Calculated properties

With r2SCAN shifted to the HSE06 gap, we obtain for Eu₅Ru₂O₁₂ (space group No. 12) a theoretical energy difference ΔE (absorption onset minus band gap) of 0.02 eV, an energy at which direct absorption first reaches 10 per micrometre of 2.25 eV, an α_dir(589 nm) of 0.58 per μm and a limiting efficiency of a 0.5-micrometre-thick solar cell based on the direct absorption spectrum of 20.0 %. With r²SCAN, we obtain for ordered Ba₀.₅Sr₀.₅In₃ (space group No. 25) a Re(ε) at 633 nm of -3.2 and an imaginary part of the dielectric constant at a wavelength of 633 nm of 24. With r²SCAN, we obtain for Y₂RhB₁₀ (space group No. 55) an elastic shear modulus of 114 GPa, a Young modulus of 286 GPa, a lateral contraction ratio ν of 0.26, a D_calc of 4.86 g/cc, an inverse volume compressibility of 195 GPa and a universal elastic anisotropy (AU) of 1.4. Calculations on La4Mg3Zn (space group P4/mmm) with r²SCAN yield an average volume per atom of 30.1 Å³ per atom. Calculations on Y₃HfFe₈ (space group No. 160) with r²SCAN yield a formation enthalpy of -0.02 eV/atom. Calculations on HoFeTeO6 (space group P-31c) with HSE06 (remark: 4f levels left out) yield a theoretical electronic band gap of 3.88 eV. With GW (G0W0 from r2SCAN), we obtain for MgIn2SnAs4 (space group I-42m) a theoretical electronic band gap of 1.01 eV. With r2SCAN+rVV10, we obtain for Li₂LaPuSe₄ (space group No. 10) a formation enthalpy of -1.84 eV/atom. With r2SCAN shifted to the HSE06 gap, we obtain for Ba₃Np₂O₇ (space group No. 139) an energy at which direct absorption first reaches 1 per micrometre of 3.26 eV, a theoretical energy difference ΔE (absorption onset minus band gap) of 0.29 eV, an energy at which direct absorption first reaches 10 per micrometre of 3.51 eV, an α_dir(589 nm) of 0.00 per μm and a limiting efficiency of a 0.5-micrometre-thick solar cell based on the direct absorption spectrum of 2.6 %. With r2SCAN+U, we obtain for copper(II) tungstate (space group No. 2) an electron occupation of the 3d subshell per copper atom of 9.1, an occupied Cu 3d band centre relative to the VBM of -3.09 eV, an electron occupation of the 5d subshell per tungsten atom of 3.0, an occupied W 5d band centre relative to the VBM of -4.20 eV, an electron occupation of the 2p subshell per oxygen atom of 4.9 and an occupied O 2p band centre relative to the VBM of -2.71 eV. With r²SCAN, we obtain for W₂AlSi₃ (space group No. 99) an elastic shear modulus of 158 GPa, a Young modulus of 381 GPa, a lateral contraction ratio ν of 0.21, a D_calc of 9.59 g/cc, an inverse volume compressibility of 216 GPa and a universal elastic anisotropy (AU) of 1.1. With r²SCAN, we obtain for La₃Cu₄Ag₂ (space group No. 12) an unscreened Drude plasma frequency ħω_p of 4.61 eV, a minimum unscreened ħω_p over polarizations of 3.81 eV, a lowest bulk plasmon energy of 11.24 eV, a Q_LSP (−ε′/ε″) at 633 nm of 1.5, a solar-weighted absorptance of an optically thick sample of 32 % and a T_lum (film thickness 10 nm) of 49 %. Calculations on RbDy(SO4)2 (space group Pnna) with r²SCAN (remark: 4f levels left out) yield a theoretical direct band gap of 6.50 eV. With r²SCAN, we obtain for Hf₄Ir₇Ga₆ (space group No. 229) an average Bader volume per Hf atom of 12.8 Å^3, an average Bader volume per Ir atom of 20.0 Å^3 and an average Bader volume per Ga atom of 13.1 Å^3. Calculations on ZrTaGa₂ (space group No. 62) with r²SCAN yield a Zr 4d projected DOS at the Fermi level (states/eV per Zr atom) of 0.60, a Ta 5d projected DOS at the Fermi level (states/eV per Ta atom) of 0.63, a Ga 4s projected DOS at the Fermi level (states/eV per Ga atom) of 0.014 and a Ga 4p projected DOS at the Fermi level (states/eV per Ga atom) of 0.15. Calculations on La₃NS₃ (space group No. 62) with r²SCAN yield a stiffness matrix element C44 of 40.4 GPa, a stiffness matrix element C55 of 31.7 GPa and a stiffness matrix element C66 of 26.6 GPa.